First-principles data

[optB88-vdW//rev-vdW-DF2] the reaction RuH(PF3)* → RuH* + PF3* on Ru(0001) (remark: the same calculation in rev-vdW-DF2 missed its lab check; a bond is so stretched that an adsorbate may be little more than its pieces; a ligand is bound by another atom than usual; the barrier may be far too high, as the path may not begin at the reactant's lowest pose; the path may not begin at the reactant's pose; the saddle is mainly another motion than the bond's breaking): activation barrier from the adsorbed reactant = 0.49 eV
[optB88-vdW//rev-vdW-DF2] *MoO2Br2 → *MoO2Br + *Br on Mo(110) predosed with oxygen to 6.2 atoms nm⁻², in-plane cell area 1.12 nm² (remark: the same calculation in rev-vdW-DF2 missed its lab check on clean surfaces' barriers; the layer rearranges into a higher form than its reference, and a lower one may exist; it may split as it lands): activation barrier from the adsorbed reactant = 0.36 eV